| crystal | space group | system | functional | electron affinity [eV] |
|---|---|---|---|---|
| monoclinic ordered Sn0.25Ge0.75 | C2 | (100)-oriented surface, H-terminated 10.4 Å slab | LDA | 3.8 |